| Crystal | Symmetry | Method | Remark | E_form [eV per atom] |
|---|---|---|---|---|
| Hf3Si3N8 | Pm | PBE | doubtful: it includes the strain energy of another functional's geometry | -1.1 |
| CsCl-type ZrCu | - | revPBE | - | -0.1 |